| Crystal | Space group | Case | Method | Remark | Result |
|---|---|---|---|---|---|
| tetragonal CoLa$_2$O$_4$ | I4/mmm | non-spin-polarized | LDA | doubtful: the average over energy may be far from the value at the Fermi level itself, and can even change the other way | density of states N(E) averaged over approximately E$_F$ ± 0.4 eV 0.461 states/eV per atom |
| D022 tantalum trialuminide | - | [001] axis strained uniaxially by +2% | PET-OMat-S (machine-learned potential) | - | lowest ω$_{opt}$(Γ) (< 0 if imaginary) 156.8 cm⁻¹ |
| CuAlO2 | P3m1 | - | PBE+U | - | mean Fermi velocity ⟨v$_F$⟩ 1.318 10⁵ m/s |
| NaYbS2 | R-3m | on the lattice of NaYbSe2 | GGA-PBE | - | mean NN distance 2.858 angstrom; mean bond length between the S site and its 6 nearest neighbours 2.942 angstrom |